When the reaction Rh(EtCp)(cod)* + H* → Rh(cod)* + EtCpH* on Rh(100) (EtCpH: 1-ethylcyclopentadiene, cod: 1,5-cyclooctadiene) is calculated with RPBE//rev-vdW-DF2 (remark: an adsorbed state has a lower form, perhaps behind a barrier; the program warned about an electronic state; only an estimate, as no saddle converged), the Ea relative to separately adsorbed reactants is 1.08 eV.